Calculated properties

According to EV93, monoclinic Al3O6P2Sc3 (C2/m, monoclinic) has an average ε∞ of 7.244 and a direction-averaged n(0) of 2.692.
At the DFT-PBEsol level, cubic CuMgScSn (F-43m, cubic) shows an atomic volume of 19 Å³/atom.
According to DFT-r2SCAN, Na3LiBe2S4 (Cm) has an ω_max(Γ) of the simulation cell of 582.0 cm⁻¹ and a mixing energy relative to Na2BeS2 and Li2BeS2 in the Ibam structure of 13.97 meV atom⁻¹.
At the DFT (LDA) level, trigonal Hg2SeTe (P3m1, trigonal) shows a formation energy of -0.1 eV/atom.